Calculated properties

According to r²SCAN, Re on Ga's site in wurtzite GaN [P63mc] (charge +2, 2 unpaired electrons) has a Re self-force constant along the softest principal axis of 26.9 eV/Å², an intermediate principal on-site spring constant k_mid of rhenium of 31.4 eV/Å² and an on-site force constant of Re along the stiffest direction of 31.4 eV/Å².